When a Ru<sub>2</sub>Sr<sub>3</sub>O<sub>9</sub>(10-14) slab [R-3m] is calculated with DFT-r2SCAN, the surface energy is 0.61 J/m2. We ran DFT-r2SCAN on the (301) surface of Bi2Sn2S5 [Pnma] (remark: perhaps lowered by a distortion) and found that its surface energy is 0.21 J/m2. When a MgSrB<sub>2</sub>O<sub>5</sub>(10-1) slab [P2<sub>1</sub>] is calculated with DFT-r2SCAN, the surface energy is 0.88 J/m2. When a delta′-strontium metasilicate(100) slab is calculated with DFT-r2SCAN, the surface energy is 0.85 J/m2.